Computed values

With ωB97M-V without VV10//ωB97X-D3(BJ), we obtain for gaseous AlH(NH2)2 (name: diamidohydridoaluminium) a molecular dipole moment of 1.10 D. With ωB97X-D3(BJ), we obtain for gaseous Hf(OSiH2OSiH2I)I3 a molecular dipole moment of 4.76 D. With scalar-relativistic r2SCAN, we obtain for an isolated neutral H–Y atom pair (lowest electronic state found, positive when Y carries the partial positive charge) an electric dipole moment μ(r = 0.05 Å) of 0.24 D, an electric dipole moment μ(r = 0.07 Å) of 0.12 D, an electric dipole moment μ(r = 0.1 Å) of -0.08 D, an electric dipole moment μ(r = 0.125 Å) of -0.19 D, an electric dipole moment μ(r = 0.15 Å) of -0.24 D and an electric dipole moment μ(r = 0.2 Å) of -0.22 D. Calculations on gaseous BH(NH2) (name: amidohydridoboron) with ωB97M-V without VV10//ωB97X-D3(BJ) yield a molecular dipole moment of 2.27 D. Calculations on gaseous InCl2(OMe) with PBE0-D3(BJ) yield a dipole moment μ of 1.38 D, an orbital energy of the HOMO of -8.24 eV, a computed HOMO–LUMO gap of 5.68 eV, a zero-point vibrational correction of 113.8 kJ/mol, a S°(298 K) of 389 J/(mol K) and a harmonic wavenumber of the strongest infrared band of 1099 cm-1. With ωB97M-V without VV10//ωB97X-D3(BJ), we obtain for gaseous ZrCp(NMe2) (name: (cyclopentadienyl)(dimethylamido)zirconium) a molecular dipole moment of 0.84 D. With PBE0-D3(BJ), we obtain for gaseous P(NMe2)2 a dipole moment μ of 1.64 D, an orbital energy of the HOMO of -4.33 eV, a computed HOMO–LUMO gap of 3.02 eV, a zero-point vibrational correction of 433.4 kJ/mol, a S°(298 K) of 413 J/(mol K) and a harmonic wavenumber of the strongest infrared band of 2989 cm-1. With scalar-relativistic r2SCAN, we obtain for an isolated pair of neutral He and Sc atoms (lowest electronic state found, positive if the Sc end is positive) an electric dipole moment μ(r = 3.25 Å) of -0.54 D and an electric dipole moment μ(r = 3.5 Å) of -0.38 D. With scalar-relativistic r2SCAN, we obtain for an isolated neutral As–La atom pair (lowest electronic state found, positive when La carries the partial positive charge) an electric dipole moment μ(r = 0.3 Å) of -1.57 D, an electric dipole moment μ(r = 0.35 Å) of -1.68 D, an electric dipole moment μ(r = 0.4 Å) of -0.09 D, an electric dipole moment μ(r = 0.45 Å) of -1.41 D, an electric dipole moment μ(r = 0.5 Å) of 0.48 D and an electric dipole moment μ(r = 0.6 Å) of 1.53 D. Calculations on gaseous Zr(NH2)(NMe2)2 (name: amidobis(dimethylamido)zirconium) with ωB97M-V without VV10//ωB97X-D3(BJ) yield a molecular dipole moment of 0.15 D. Calculations on gaseous Hf(CH2SiH2CH2SiH2(cyclo[CHCHCHCHCH]))(CH3O)3 with ωB97X-D3(BJ) yield a molecular dipole moment of 2.46 D. Calculations on gaseous SiMe3(NHMe) with PBE0-D3(BJ) yield a dipole moment μ of 0.54 D, an orbital energy of the HOMO of -6.39 eV, a computed HOMO–LUMO gap of 6.13 eV, a zero-point vibrational correction of 433.0 kJ/mol, a S°(298 K) of 414 J/(mol K) and a harmonic wavenumber of the strongest infrared band of 854 cm-1. Calculations on gaseous ScH(NHMe)2 (name: hydridobis(methylamido)scandium) with ωB97M-V without VV10//ωB97X-D3(BJ) yield a molecular dipole moment of 1.92 D. With scalar-relativistic r2SCAN, we obtain for an isolated neutral Na–W atom pair (lowest electronic state found, positive when W carries the partial positive charge) an electric dipole moment μ(r = 0.6 Å) of 1.07 D, an electric dipole moment μ(r = 0.7 Å) of 0.11 D, an electric dipole moment μ(r = 0.8 Å) of 0.04 D, an electric dipole moment μ(r = 0.9 Å) of 1.49 D, an electric dipole moment μ(r = 1 Å) of -2.82 D and an electric dipole moment μ(r = 1.1 Å) of -2.72 D. Calculations on gaseous [LaMe3]2 with PBE0-D3(BJ) yield a dipole moment μ of 0.01 D, an orbital energy of the HOMO of -5.75 eV, a computed HOMO–LUMO gap of 4.81 eV, a zero-point vibrational correction of 527.9 kJ/mol, a S°(298 K) of 623 J/(mol K) and a harmonic wavenumber of the strongest infrared band of 370 cm-1. With ωB97M-V without VV10//ωB97X-D3(BJ), we obtain for gaseous SiMe(NHMe) (name: methyl(methylamido)silicon) a molecular dipole moment of 1.90 D. Calculations on an isolated pair of neutral F and Sb atoms (lowest electronic state found, positive if the Sb end is positive) with scalar-relativistic r2SCAN yield an electric dipole moment μ(r = 1.8 Å) of 1.45 D. Calculations on an isolated neutral Cl–Cr atom pair (lowest electronic state found, positive when Cr carries the partial positive charge) with scalar-relativistic r2SCAN yield an electric dipole moment μ(r = 0.2 Å) of -3.87 D, an electric dipole moment μ(r = 0.25 Å) of -3.03 D, an electric dipole moment μ(r = 0.3 Å) of -3.31 D, an electric dipole moment μ(r = 0.35 Å) of -3.04 D, an electric dipole moment μ(r = 0.4 Å) of -0.04 D and an electric dipole moment μ(r = 0.45 Å) of 3.63 D. Calculations on gaseous SiHClI2 (name: chlorodiiodosilane) with ωB97M-V without VV10//ωB97X-D3(BJ) yield a molecular dipole moment of 0.60 D. With ωB97M-V without VV10//ωB97X-D3(BJ), we obtain for gaseous GeBrI3 (name: bromotriiodogermane) a molecular dipole moment of 0.54 D. Calculations on an isolated neutral I–Ba atom pair (lowest electronic state found, positive when Ba carries the partial positive charge) with scalar-relativistic r2SCAN yield an electric dipole moment μ(r = 0.8 Å) of -0.44 D, an electric dipole moment μ(r = 0.9 Å) of 0.83 D, an electric dipole moment μ(r = 1 Å) of 1.23 D, an electric dipole moment μ(r = 1.1 Å) of 1.61 D, an electric dipole moment μ(r = 1.2 Å) of 2.36 D and an electric dipole moment μ(r = 1.3 Å) of 0.44 D. With PBE0-D3(BJ), we obtain for gaseous CoCl2(OMe2) a dipole moment μ of 5.77 D, an orbital energy of the HOMO of -7.70 eV, a computed HOMO–LUMO gap of 4.92 eV, a zero-point vibrational correction of 221.3 kJ/mol, a S°(298 K) of 426 J/(mol K) and a harmonic wavenumber of the strongest infrared band of 452 cm-1. With ωB97M-V without VV10//ωB97X-D3(BJ), we obtain for gaseous Sn(acac)2 (name: bis(acetylacetonato)tin) a molecular dipole moment of 3.80 D. With PBE0-D3(BJ), we obtain for gaseous ZrCp2Me2 a dipole moment μ of 1.80 D, an orbital energy of the HOMO of -6.81 eV, a computed HOMO–LUMO gap of 5.77 eV, a zero-point vibrational correction of 627.3 kJ/mol, a S°(298 K) of 487 J/(mol K) and a harmonic wavenumber of the strongest infrared band of 819 cm-1.